At the hybrid DFT (HSE06) level, Mg6Se2STe3 (P31m) shows an energy of mixing from Mg2SeTe and Mg2STe in the P3m1 structure of -1.150 meV/atom.